Calculated properties

When ordered In0.625Al0.375P0.5Sb0.5 in R3m (-0.8% biaxial strain parallel to (0001)) is calculated with r²SCAN, the strain perpendicular to the (0001) plane is 0.439 %.

When Mn5CoNi in R3m (+1% biaxial strain parallel to (0001)) is calculated with r²SCAN, the strain perpendicular to the (0001) plane is -0.569 %.

When ThCu2Sb2 in P-3m1 (+1.5% biaxial strain parallel to (0001)) is calculated with r²SCAN, the strain perpendicular to the (0001) plane is -1.011 %.

We ran r²SCAN on HfCoNiSi3 in R3m (+1.5% biaxial strain in the (0001) plane) and found that its strain perpendicular to the (0001) plane is -1.320 %.

We ran r²SCAN on HfGeSi2O8 in P3 (-0.8% biaxial strain in the (0001) plane) and found that its strain perpendicular to the (0001) plane is 0.234 %.

When TiMo3S6Te2 in P3m1 (-0.8% biaxial strain parallel to (0001)) is calculated with r2SCAN+D3(BJ), the strain perpendicular to the (0001) plane is 0.354 %.

When InGa6P3As4 in R3m (+3% biaxial strain parallel to (0001)) is calculated with r²SCAN, the strain perpendicular to the (0001) plane is -1.247 %.

When MgMoF6 in P-31c (+0.8% biaxial strain parallel to (0001)) is calculated with HSE, the strain perpendicular to the (0001) plane is -0.286 %.